| crystal | symmetry | method | average electron effective mass [mₑ] |
|---|---|---|---|
| NaLi2AcP2 | P-3m1 | r2SCAN+D3(BJ) | 0.48 |
| BeZn3S2Te2 | Amm2 | DFT (PBEsol) | 0.19 |